{"compound": "Ni2Si", "space_group": "#62", "system": "Ge_Si center", "method": "RPBE", "remark": "not checked against measurements", "relative formation energy of Ge (most stable site = 0) under extreme Ni-rich conditions, at which a native defect forms at no energy cost [eV]": 0.00, "relative formation energy of Ge (most stable site = 0) under extreme Si-rich conditions, at which a native defect forms at no energy cost [eV]": 0.00, "formation energy above that of the most favorable Ge site, for chemical potentials at the middle of their allowed range [eV]": 0.00}